Simulation summary

tetragonal MoSrPO2 (P4/mmm) (at 4 GPa) was studied in mBEEF, where its mean atomic volume equals 15.3 A^3/atom. Within Stillinger-Weber (force field), wurtzite ZnS (P63mc) (+3% biaxial strain in the (11-20) plane, other dimensions held) is found to have a total energy per atom referenced to zero strain of 16.70 meV atom⁻¹ and an average of the two in-plane principal stresses (tension taken as positive) of 4.332 GPa. Within vdW-DF3-opt2, Zr3Co2Cu (Cmmm) is found to have an electronic density of states near the Fermi level (within about 0.2 eV) of 0.979 states/eV per atom. trigonal MnPdCoFe3 (P3m1) (at 5 GPa) was studied in LDA, where its calculated band-gap energy equals 0.00 eV. Within PET-MAD-S 1.6 (machine-learned potential), rhombohedral HgCd6S3Te4 (R3m) (remark: without LO-TO splitting) is found to have an ω_max(Γ) of 281 cm-1. Ti3Mo4 (I4/mmm) was studied in optPBE-vdW, where its mean atomic volume equals 16.2 A^3/atom. Within SevenNet-0 (machine-learned potential), RuCoCu2Al6 (P3m1) is found to have a G_Hill of 35.55 GPa, a Hill-averaged Young's modulus of 97.14 GPa, a C11 of 159.5 GPa, a C12 of 99.75 GPa, a C13 of 89.69 GPa and a C33 of 217.7 GPa. monoclinic Cu4RbCsCl4I2 (Pm) was studied in LDA, where its calculated band-gap energy equals 1.78 eV. Within PET-OMat-S (machine-learned potential), hexagonal AuSrP (P-6m2) is found to have a G_Hill of 32.84 GPa, a Hill-averaged Young's modulus of 84.23 GPa, a C11 of 136.3 GPa, a C12 of 57.65 GPa, a C13 of 35.28 GPa and a C33 of 80.67 GPa. Within PET-OMat-S (machine-learned potential), orthorhombic TaNb11 (Cmmm) is found to have a minimum optical phonon frequency ω_min at the Γ point (imaginary modes negative) of 87.30 cm-1. S (C2221) was studied in QSGW, where its calculated lowest direct band-gap energy E_dir equals 3.403 eV. orthorhombic ZnPbSrSb2 (Cmc21) was studied in PET-MAD-S 1.6 (machine-learned potential), where its formation enthalpy equals -0.53 eV atom⁻¹.